First-principles data

Ba(VO)$_2$(PO$_4$)$_2$ in P2$_1$/c, monoclinic by r²SCAN+U -> G 31.1 GPa, Young's modulus (Y) 82.5 GPa, Poisson coefficient 0.33, mass per unit volume 3.90 g cm⁻³, incompressibility K 77.4 GPa, universal elastic anisotropy index 1.5
Ca$_2$Pt$_2$P in C2/c, monoclinic by DFT (r2SCAN) -> G 33.3 GPa, Young's modulus (Y) 88.5 GPa, Poisson coefficient 0.33, mass per unit volume 8.34 g cm⁻³, incompressibility K 84.5 GPa, universal elastic anisotropy index 0.99
Mo$_2$RhIr in Pmm2, orthorhombic by DFT (r2SCAN) -> G 161 GPa, Young's modulus (Y) 412 GPa, Poisson coefficient 0.28, mass per unit volume 13.8 g cm⁻³, incompressibility K 309 GPa, universal elastic anisotropy index 0.17
MnFe$_{14}$Co in Cmmm, orthorhombic by DFT (r2SCAN) -> G 75.4 GPa, Young's modulus (Y) 197 GPa, Poisson coefficient 0.31, mass per unit volume 7.83 g cm⁻³, incompressibility K 170 GPa, universal elastic anisotropy index 1.5
Y4As2PS in P2/m by DFT (r2SCAN) -> G 61.2 GPa, Young's modulus (Y) 149 GPa, Poisson coefficient 0.22, mass per unit volume 5.05 g cm⁻³, incompressibility K 87.7 GPa, universal elastic anisotropy index 0.47
Zr$_4$MnGa$_3$ in Pmm2, orthorhombic by DFT (r2SCAN) -> G 61.1 GPa, Young's modulus (Y) 155 GPa, Poisson coefficient 0.27, mass per unit volume 6.80 g cm⁻³, incompressibility K 111 GPa, universal elastic anisotropy index 1.1
Mn$_2$AgAl$_3$ in P4/mmm, tetragonal by DFT (r2SCAN) -> G 63.6 GPa, Young's modulus (Y) 158 GPa, Poisson coefficient 0.24, mass per unit volume 5.66 g cm⁻³, incompressibility K 102 GPa, universal elastic anisotropy index 0.85
Zr$_2$TaRu$_5$Si$_2$ in P4/mbm, tetragonal by DFT (r2SCAN) -> G 107 GPa, Young's modulus (Y) 278 GPa, Poisson coefficient 0.30, mass per unit volume 9.96 g cm⁻³, incompressibility K 235 GPa, universal elastic anisotropy index 0.64